Relaxed structures from a DFT study of Mo(C6H6)2 adsorbed on Mo(321) precovered with 10.8 NH per nm²

They can include metastable forms and reference structures, such as a clean host or a free molecule. Learned potentials proposed many of the starting structures, and made any amorphous part.

A slab (C12H30Mo100N18), relaxed in rev-vdW-DF2 with the first 45 atoms held:
160
Lattice="13.6343 0 0 -5.9991 12.2436 0 0 0 30" pbc="T T F"
Mo 0 0 6
Mo 2.363 1.36 6
Mo 4.727 2.721 6
Mo 7.09 4.081 6
Mo 9.453 5.442 6
Mo -1.818 6.802 6
Mo 0.545 8.162 6
Mo 2.909 9.523 6
Mo 5.272 10.883 6
Mo 9.271 0.291 6.841
Mo 11.635 1.652 6.841
Mo 0.364 3.012 6.841
Mo 2.727 4.373 6.841
Mo 5.09 5.733 6.841
Mo 7.453 7.093 6.841
Mo -3.818 8.454 6.841
Mo -1.454 9.814 6.841
Mo 0.909 11.175 6.841
Mo 4.908 0.583 7.683
Mo 7.272 1.943 7.683
Mo 9.635 3.304 7.683
Mo -1.636 4.664 7.683
Mo 0.727 6.025 7.683
Mo 3.09 7.385 7.683
Mo 5.454 8.745 7.683
Mo 7.817 10.106 7.683
Mo -3.454 11.466 7.683
Mo 0.545 0.875 8.525
Mo 2.909 2.235 8.525
Mo 5.272 3.595 8.525
Mo 7.635 4.956 8.525
Mo 9.998 6.316 8.525
Mo -1.272 7.677 8.525
Mo 1.091 9.037 8.525
Mo 3.454 10.397 8.525
Mo 5.817 11.758 8.525
Mo 9.817 1.166 9.366
Mo 12.18 2.526 9.366
Mo 0.909 3.887 9.366
Mo 3.272 5.247 9.366
Mo 5.636 6.608 9.366
Mo 7.999 7.968 9.366
Mo -3.272 9.328 9.366
Mo -0.909 10.689 9.366
Mo 1.454 12.049 9.366
Mo 3.077 0.086 10.173
Mo 5.441 1.45 10.208
Mo 7.816 2.807 10.169
Mo 10.181 4.181 10.17
Mo -1.091 5.546 10.191
Mo 1.264 6.896 10.241
Mo 5.954 9.609 10.236
Mo -5.301 10.961 10.193
Mo 3.635 8.246 10.277
Mo 12.356 0.415 11.04
Mo 1.108 1.765 10.982
Mo 3.453 3.125 11.046
Mo 8.181 5.805 10.998
Mo -3.076 7.191 11.044
Mo 5.812 4.463 11.051
Mo -0.724 8.538 11.075
Mo 1.646 9.893 11.102
Mo 3.98 11.275 11.072
Mo 10.349 2.103 11.831
Mo -0.922 3.464 11.848
Mo 7.974 0.681 11.889
Mo 1.443 4.825 11.894
Mo 6.186 7.443 11.937
Mo 8.502 8.853 11.888
Mo -2.766 10.195 11.916
Mo -0.404 11.54 11.907
Mo 3.809 6.159 11.966
Mo 6.15 2.285 12.719
Mo 8.399 3.636 12.652
Mo 10.745 5.148 12.715
Mo 3.71 0.982 12.771
Mo 6.567 10.591 12.786
Mo -4.637 11.935 12.757
Mo -0.518 6.47 12.853
Mo 1.915 7.851 12.909
Mo 4.361 9.148 13.145
Mo 12.841 1.272 13.441
Mo 1.497 2.579 13.495
Mo 3.994 3.861 13.506
Mo 6.449 5.245 13.543
Mo 8.76 6.521 13.476
Mo 10.358 0.111 13.601
Mo -2.791 8.169 13.591
Mo -0.35 9.424 13.646
Mo 2.026 10.886 13.649
N 4.741 2.057 14.218
N 7.594 11.709 14.228
N 2.309 0.803 14.26
Mo -0.513 4.253 14.331
N 0.437 7.565 14.331
N 2.717 9.115 14.34
N 5.2 10.694 14.27
Mo 10.873 2.964 14.37
Mo 6.945 8.093 14.498
Mo 5.871 0.057 14.642
Mo 2.166 5.171 14.566
Mo 4.555 6.565 14.633
Mo 8.723 9.902 14.614
Mo -2.49 11.004 14.636
Mo 8.091 1.625 14.848
N 11.519 1.121 15.013
N 9.184 7.899 14.965
N 5.018 8.429 14.956
Mo 8.889 4.326 15.09
N -1.762 9.149 15.086
N 0.667 10.499 15.108
N 3.04 12.073 15.098
H 4.643 1.944 15.239
H 5.577 10.559 15.226
H 7.453 11.774 15.248
H 2.248 0.691 15.283
N 1.103 3.485 15.281
H 0.455 7.417 15.347
H 2.668 8.861 15.334
H 5.888 3.931 15.67
H 4.836 9 15.786
C 5.09 4.662 15.862
H 9.396 7.604 15.924
H 11.66 0.788 15.978
C 3.702 4.139 16.017
N 7.223 9.506 15.967
H 3.225 11.72 16.046
N -1.529 11.937 16.028
N 6.788 0.881 16.12
H -1.67 8.86 16.064
H 0.83 10.217 16.082
N -3.871 10.635 16.054
H 1.186 3.109 16.236
N 7.855 3.096 16.165
H 3.571 3.077 16.259
C -1.581 3.721 16.387
C -0.944 5.036 16.486
C 5.493 5.833 16.608
H -0.993 2.856 16.712
C 10.623 3.62 16.707
C 2.728 5.02 16.651
C 3.116 6.406 16.75
H 0.101 5.076 16.797
H 6.543 6.003 16.855
C -1.725 6.166 16.857
H 7.548 9.142 16.879
H 7.216 3.082 16.971
C 4.482 6.744 16.968
H -1.208 7.116 17.018
H 6.571 1.068 17.105
H 10.277 2.673 17.131
C 9.902 4.803 17.129
H 2.362 7.141 17.054
H -3.92 10.738 17.073
H -1.528 11.942 17.053
C 10.575 6.059 17.184
H 1.994 4.606 17.349
H 4.746 7.707 17.41
H 10.049 6.918 17.61
H 9.027 4.663 17.771
